underdense amorphous InGaZnO<sub>4</sub> of density 5.24 g/cm³, O atom (neighbours Zn at 1.93 Å (which has 3 O), Zn at 1.94 Å (4 O), Zn at 2.01 Å (4 O), In at 2.26 Å (6 O); 3.41 Å from the defect) at an O vacancy holding one H (charge -1; as H on metal; the missing O was bonded to 2 Ga and 1 Zn; nearest metals Ga at 1.8 Å, Ga at 1.9 Å, Zn at 2.4 Å, Zn at 3.1 Å and Zn at 3.3 Å); r²SCAN (remark: such values missed their lab check; a learned potential made the glass; metals trap two of the electrons, and in HSE06 such forms are almost never as stable as charge +1); electric quadrupole coupling constant C_Q of the O-17 nucleus: 1.72 MHz; quadrupolar asymmetry: 0.59